crystal  symmetry  case  functional  result
HfTiO4  Pmmn  at 15 GPa  DFT (PBE)  longest distance from Ti to its first shell of neighbours 1.954 Å; change in volume -7.539 %
Si4 Ti1 V1  Amm2, orthorhombic  -  DFT (PBEsol)  longest distance from Ti to its first shell of neighbours 2.772 Å
TiBr4 (titanium(IV) bromide)  C2/c, monoclinic  (001) biaxial strain, ε = +1.2%  r²SCAN+D3(BJ)  longest distance from Ti to its first shell of neighbours 2.732 Å; strain normal to the (001) plane -0.397 %
Ge1 O8 Ti3  Cm, monoclinic  (100) biaxial strain, ε = +1.5%  DFT (PBEsol)  longest distance from Ti to its first shell of neighbours 1.997 Å; strain normal to the (100) plane -1.917 %
C54-titanium disilicide  -  (010) biaxial strain, ε = -3%  DFT (PBE)  longest distance from Ti to its first shell of neighbours 2.796 Å; strain normal to the (010) plane 0.541 %
TiWRu3Ni3  Pmm2  +1.5% biaxial strain in the (100) plane  DFT (PBE)  longest distance from Ti to its first shell of neighbours 2.752 Å; strain normal to the (100) plane -1.882 %
C1 Hf1 N2 Ti2  Imm2, orthorhombic  +1% [100] uniaxial strain  DFT (PBEsol)  longest distance from Ti to its first shell of neighbours 2.218 Å; mean transverse strain -0.225 %
Pd1 Si2 Ti1  P21/m, monoclinic  under 3 GPa pressure  DFT (PBEsol)  longest distance from Ti to its first shell of neighbours 2.718 Å; change in volume -1.914 %
TiRuO4  P21/c  at 10 GPa  DFT (PBEsol)  longest distance from Ti to its first shell of neighbours 2.011 Å; change in volume -3.325 %
Ge1 Si3 Ta1 Ti1  C222, orthorhombic  (010) biaxial strain, ε = -4.5%  r2SCAN meta-GGA  longest distance from Ti to its first shell of neighbours 3.208 Å; strain normal to the (010) plane 2.217 %
C1 N2 Ti3  Immm, orthorhombic  -  DFT (PBE)  longest distance from Ti to its first shell of neighbours 2.161 Å
Ti2MoN3  Immm  -  r2SCAN meta-GGA  longest distance from Ti to its first shell of neighbours 2.140 Å
ordered Zr0.5Ti0.5N  C2/m, monoclinic  -3% [001] uniaxial strain  r2SCAN meta-GGA  longest distance from Ti to its first shell of neighbours 2.236 Å; mean transverse strain 0.819 %
HfWTi2O8  Imm2  -  r2SCAN meta-GGA  longest distance from Ti to its first shell of neighbours 2.022 Å
O6 Si2 Ti1  C222, orthorhombic  (001) biaxial strain, ε = -0.75%  DFT (PBEsol)  longest distance from Ti to its first shell of neighbours 1.799 Å; strain normal to the (001) plane 0.956 %
TiSiO4 (titanium orthosilicate)  C2, monoclinic  (001) biaxial strain, ε = +0.5%  DFT (PBE)  longest distance from Ti to its first shell of neighbours 1.817 Å; strain normal to the (001) plane -0.530 %
O4 Ti1 V1  Cmmm, orthorhombic  (010) biaxial strain, ε = +0.5%  DFT (PBEsol)  longest distance from Ti to its first shell of neighbours 1.993 Å; strain normal to the (010) plane -0.192 %
Pt1 Si2 Ti1  Pmn21, orthorhombic  (100) biaxial strain, ε = -2%  DFT (PBE)  longest distance from Ti to its first shell of neighbours 3.068 Å; strain normal to the (100) plane 2.311 %
Mo2 Re1 S8 Ti1  Imm2, orthorhombic  -  PBE+D3(BJ)  longest distance from Ti to its first shell of neighbours 2.433 Å
ordered Zr0.4Ti0.6N  C2/m, monoclinic  +3% [001] uniaxial strain  r2SCAN meta-GGA  longest distance from Ti to its first shell of neighbours 2.253 Å; mean transverse strain -0.754 %
ordered Hf0.25Ti0.75O2  C222, orthorhombic  +1.2% [010] uniaxial strain  DFT-LDA  longest distance from Ti to its first shell of neighbours 2.046 Å; mean transverse strain -0.351 %
HfTiSi2  Pmc21  -0.75% biaxial strain in the (001) plane  DFT (PBE)  longest distance from Ti to its first shell of neighbours 2.822 Å; strain normal to the (001) plane 0.667 %
α-titanium nitride bromide  -  (001) biaxial strain, ε = +1.5%  PBE+D3(BJ)  longest distance from Ti to its first shell of neighbours 2.025 Å; strain normal to the (001) plane -1.179 %
Ba2 O6 Sn1 Ti1  Pmm2, orthorhombic  -0.8% [001] uniaxial strain  r2SCAN meta-GGA  longest distance from Ti to its first shell of neighbours 2.042 Å; mean transverse strain 0.180 %